* bare TiN(100), reaction RuCp2 → C10H9Ru* + H* (by C-H scission, with the H going to the surface's N; RuCp2 = bis(cyclopentadienyl)ruthenium) at a full inhibitor layer of trimethoxy(propyl)silane (bound by Si(nPr)(OMe)3 → SiC5H13O2* + CH3O*; 1.7 per nm²), 1.78 nm² cell, gas at 10 Pa: transition-state theory on r2SCAN+rVV10 (remark: not checked against measurements; with estimated vibrations) log10 of the prefactor of the reaction from the adsorbed state in s⁻¹ at 250 °C 12.8, log10 of the forward rate constant from the adsorbed state (s⁻¹) at 250 °C -5.3